When Ag migration along the Σ5 (210)[001] symmetric tilt grain boundary in fcc Cu is calculated with GGA-PBEsol (remark: the same calculation in r2SCAN missed its lab check), the [001] diffusion activation energy, migration plus any defect formation is 1.26 eV, the [1-20] diffusion activation energy, migration plus any defect formation is 1.26 eV, the activation energy difference relative to bulk diffusion, along the easiest direction is -0.66 eV and the Ea,gb(min) − Ea,bulk + ΔE_seg is -1.22 eV.
We ran RPBE on Rh self-diffusion in bulk fcc Rh (remark: the same calculation in r2SCAN missed its lab check) and found that its diffusion activation energy Q, including any defect formation is 3.44 eV.
When volume diffusion of Ge in fcc Al is calculated with r²SCAN (remark: this method missed its lab check), the diffusion activation energy Q, including any defect formation is 1.37 eV.
We ran RPBE on W self-diffusion in bulk bcc W (remark: the same calculation in r2SCAN missed its lab check) and found that its diffusion activation energy Q, including any defect formation is 4.87 eV.
We ran GGA-PBEsol on O diffusion along the (10-12)[1-210] symmetric tilt grain boundary in hcp Ru (remark: the same calculation in r2SCAN missed its lab check) and found that its [1-210] diffusion activation energy, migration plus any defect formation is 0.83 eV, its [10-1-1] diffusion activation energy, migration plus any defect formation is 2.40 eV, its activation energy difference relative to bulk diffusion, along the easiest direction is -0.21 eV and its Ea,gb(min) − Ea,bulk + ΔE_seg is -1.53 eV.
We ran GGA-PBEsol on Ge diffusion along the Σ5 (310)[001] symmetric tilt grain boundary in fcc Au (remark: the same calculation in r2SCAN missed its lab check; may depend on the cell's width) and found that its [001] diffusion activation energy, migration plus any defect formation is 0.73 eV, its activation energy difference relative to bulk diffusion, along the easiest direction is -0.29 eV and its Ea,gb(min) − Ea,bulk + ΔE_seg is -0.93 eV.
When F diffusion along the bcc Mo Σ5[001](310) STGB is calculated with RPBE (remark: the same calculation in r2SCAN missed its lab check), the [001] diffusion activation energy, migration plus any defect formation is 0.68 eV, the [1-30] diffusion activation energy, migration plus any defect formation is 0.73 eV, the activation energy difference relative to bulk diffusion, along the easiest direction is -0.03 eV and the Ea,gb(min) − Ea,bulk + ΔE_seg is -2.14 eV.
We ran RPBE on Ir self-diffusion along the coincidence interface of Ir(111) with N-terminated TiN(111) (matched at 16:13 surface cells, rotated by 13.9°, TiN strained by 0.8% and 0.8%) (remark: the same calculation in r2SCAN missed its lab check; an idealized interface) and found that its [-101] diffusion activation energy, migration plus any defect formation is 1.76 eV, its [1-21] diffusion activation energy, migration plus any defect formation is 1.76 eV and its activation energy difference relative to bulk diffusion, along the easiest direction is -2.31 eV.
When Rh self-diffusion along the coincidence interface of Rh(111) with N-terminated TiN(111) (commensurate 16:13 interface supercell, rotated 13.9°, TiN strained -0.4%/-0.4%) is calculated with GGA-PBEsol (remark: the same calculation in r2SCAN missed its lab check; an idealized interface), the [-101] diffusion activation energy, migration plus any defect formation is 2.41 eV, the [1-21] diffusion activation energy, migration plus any defect formation is 2.41 eV and the activation energy difference relative to bulk diffusion, along the easiest direction is -1.66 eV.
When Ni diffusion along the Σ5 (210)[001] symmetric tilt grain boundary in fcc Ag is calculated with r²SCAN (remark: this method missed its lab check; may depend on the cell's width), the [001] diffusion activation energy, migration plus any defect formation is 0.87 eV, the [1-20] diffusion activation energy, migration plus any defect formation is 0.94 eV, the activation energy difference relative to bulk diffusion, along the easiest direction is -0.77 eV and the Ea,gb(min) − Ea,bulk + ΔE_seg is -1.06 eV.